Computed values

We ran HSE06 on Ge→P substitution at the NiGe(212)/Ge(001) junction interface (1.55×10¹⁴ atoms/cm²) (remark: an idealized interface; the same calculation in r2SCAN failed its lab check) and found that its electron Schottky barrier height is 0.59 eV and its SBH for holes is 0.15 eV.